Simulation summary

crystal; symmetry; case; method; remark; result; experiment
CdZn4Te4S; I-4, #82; -; HSE06; -; theoretical bandgap energy 2.17 eV; -
Sr2PtAs2 (strontium platinum arsenide); C2/m, #12; -; PBEsol; -; line resistivity at 8 nm linewidth and 300 K (square cross-section) 46.1 μΩ-cm; -
Y3InO6 (yttrium indium oxide); Cmc2_1, #36; temperature: 300, mass of: In, mass: 27.0; Boltzmann equation in r2SCAN, with In's mass set to 27; -; "directionally averaged κ_L at 300 K from the r2SCAN phonon BTE with one element's mass altered 4.44 W/mK; lattice thermal conductivity along the most conductive direction at 300 K (BTE, r2SCAN, atomic mass of one element changed) 5.89 W/mK; smallest principal component of the lattice thermal conductivity tensor at 300 K from the Boltzmann transport equation with r²SCAN and a modified mass for one element 3.61 W/mK; ratio of κ_ph along the most conductive direction to that along the least conductive at 300 K with one element assigned a different mass (Boltzmann transport, r²SCAN meta-GGA) 1.63; isotopically pure average lattice thermal conductivity at 300 K (r2SCAN, BTE, one element's mass changed) 4.44 W/mK; average frequency-normalised phonon broadening at 300 K from Boltzmann transport in r2SCAN with a modified mass for one element 2.10 %"; -
Ge3AsP2; C2/m; -; r2SCAN+rVV10; -; theoretical bandgap energy 0.73 eV; -
Cu3TaSe2S2; Cmm2, #35; -; r²SCAN; -; net magnetization 0.00 Bohr magnetons per atom; -
Cu-Al compound Cu4Al7; I4/mmm, #139; -; r²SCAN; -; formation energy from the elements -0.10 eV/atom; -
HfNi2B2 (hafnium nickel boride); C2/c, #15; -; r²SCAN; -; "avg. imaginary dielectric constant from band-to-band transitions (800–2500 nm) 40.4; mean absorption cross section per unit volume of a small sphere in water at wavelengths from 700 to 1350 nm 4.7 μm² per μm³; mean absorption cross section per unit volume of a small sphere in water at wavelengths from 400 to 700 nm 17.9 μm² per μm³"; -
AgZn2InS4 (silver zinc indium sulfide); I-42m, #121; -; ensemble Monte Carlo (on r2SCAN's valleys corrected by HSE06); -; "average electron transit velocity for the first 50 nm traveled in a 100 kV/cm field 2.48 10⁷ cm/s; drift velocity of electrons in an electric field of 100 kV/cm 1.41 10⁷ cm/s"; -
Sr3Ga2O6; R-3m; (10-11) surface; r²SCAN; -; surface formation energy 0.94 J m-2; -
CdI2-type MnO2; -; -; r2SCAN+U; -; "theoretical density 4.33 g cm⁻³; E_compound − E_competing phases 54 meV per atom"; MnO2 (pyrolusite, P42/mnm): density 5.06 g/cm³ (single crystal)
CdSn3Ta2O9 (cadmium tin tantalum oxide); Cm, #8; -; r²SCAN; -; cell volume per atom 15.4 Å³/atom; -
MnFeGa; P3m1; double counting: fixed, bands: r2scan, kelvin: 600; r2SCAN+DMFT at 600 K with a fixed double counting, paramagnetic, with an assumed rate for phonons; -; "dc resistivity ρ at T = 600 K (DMFT) 204 μΩ-cm; S(600 K) from paramagnetic DMFT 0.0 μV/K"; -
GaAlSeS2; Cc; -; r²SCAN; -; net magnetization 0.00 Bohr magnetons per atom; -
Sn2SiTe6; C2/c, #15; -; derived from AMSET without the carriers' screening of phonons (r2SCAN's bands fitted to HSE06's, with spin-orbit coupling), and from the phonons' Boltzmann equation (r2SCAN+rVV10); -; ZT_max (p-type, T = 600 K, κ_ph scaled from 300 K) 0.528; -
PbNb2O6; C2/c; -; r²SCAN; -; r2SCAN high-frequency relative permittivity 5.79; -
Bi3W2AsO12; P1, #1; -; HSE06; -; theoretical smallest direct gap 3.57 eV; -
CsPrS2 (cesium praseodymium sulfide); R-3m, #166; -; HSE06; 4f levels left out; theoretical bandgap energy 3.04 eV; -
Zn3In2Te6 (zinc indium telluride); C2, #5; -; r²SCAN; -; r2SCAN high-frequency relative permittivity 8.42; -
Lu3Ru2Ge3 (lutetium ruthenium germanide); Cmcm, #63; -; r²SCAN; -; net magnetization 0.00 Bohr magnetons per atom; -
Y6TeO12; R-3, #148; -; r2SCAN+rVV10; -; theoretical bandgap energy 3.70 eV; -
NiV2O6 (nickel vanadium oxide); P2_1/c, #14; (11-1) facet; r2SCAN+U; -; surface formation energy 0.64 J m-2; -
Co-Ir compound CoIr; P-6m2, #187; -; PBEsol; -; "average transport spin polarization P (phonon scattering only) -8 %; maximum current spin polarization in any direction (electron–phonon scattering only) 15 %; magnitude of the average transport spin polarization (electron–phonon scattering only) 8 %; phonon-limited electrical resistivity at 300 K in the lowest-resistivity direction 13.95 μΩ-cm"; -
Cr2B3 (chromium boride); Cmcm, #63; (170) facet, no spin; LDA; -; surface formation energy 2.69 J m-2; -
AgCd2AlS4; I-42m; -; r²SCAN; -; lattice thermal conductivity along the c axis at 300 K (BTE, r2SCAN) 2.10 W/mK; -